Calculated properties

1. cubic VH2(111)/hexagonal MnTe(10-10) interface: r2SCAN+rVV10 shortest distance across 2.00 Å
2. orthorhombic TiSi(001)/orthorhombic Ag2GeS3(100) interface: r2SCAN+rVV10 shortest distance across 2.19 Å, interface dipole -1.48 eV
3. α-Ti3AlC2(0001)/tetragonal SrTiN2(001) interface: r2SCAN+rVV10 shortest distance across 2.10 Å, interface dipole 3.60 eV
4. orthorhombic V3B4(110)/tetragonal ScVO4(100) interface: r2SCAN+rVV10 shortest distance across 1.50 Å, interface dipole -0.25 eV
5. monoclinic HfTe3(001)/monoclinic Ga2O3(100) interface: r2SCAN+rVV10 shortest distance across 3.31 Å, interface dipole -0.32 eV
6. anti-ThCr2Si2-type Gd2BiO2(101)/β-TeO3(11-20) interface: r2SCAN+rVV10 shortest distance across 2.05 Å, interface dipole -4.44 eV
7. orthorhombic NiGe(001)/rhombohedral Ni3Se2(11-20) interface: r2SCAN+rVV10 shortest distance across 2.25 Å, contact potential 0.05 eV
8. bcc Mo(110)/InSe(0001) (P6_3/mmc) interface: r2SCAN+rVV10 shortest distance across 2.50 Å, interface dipole -0.59 eV